DFT results

Crystal	Case	Theory	Remark	log10 of the site-normalized forward rate constant in s⁻¹ at unit coverages, 200 °C	log10 of the site-normalized forward rate constant in s⁻¹ at unit coverages, 300 °C	log10 of the site-normalized forward rate constant in s⁻¹ at unit coverages, 400 °C	log10 of the reverse reaction rate per site in s⁻¹ at unit coverages and 300 °C
reaction Cu(hfac)* + H* → Cu* + Hhfac* on Al/Cu-terminated η2-CuAl(001) (axes b < c < a)	Hhfac: hexafluoroacetylacetone (enol), hfac: hexafluoroacetylacetonate	harmonic transition-state theory on r²SCAN+rVV10//rev-vdW-DF2	the same calculation in rev-vdW-DF2 missed its lab check on barriers; the saddle is only one stage's, and another may be higher; DFT didn't follow the whole path	-2.6	0.2	2.1	6.9